{"formula": "regular Si-Si bond with added H and OH near the interface of nitrided SiO2 on Si(001)", "case": "1.2 Å on the silicon side of interface no. 1", "xc": "r²SCAN", "remark": "one site in one model; a lower structure may be missing; not checked against measurements", "binding energy (positive if bound) relative to a free H atom and a free OH radical (charge 0 before and after) [eV]": 6.03, "binding energy (positive if bound) relative to a free H atom and a free OH radical (Fermi level at the VBM of Si) [eV]": 6.03, "binding energy (positive if bound) relative to a free H atom and a free OH radical (Fermi level at mid-gap of Si) [eV]": 6.03, "binding energy (positive if bound) relative to a free H atom and a free OH radical (Fermi level at the CBM of Si) [eV]": 6.03}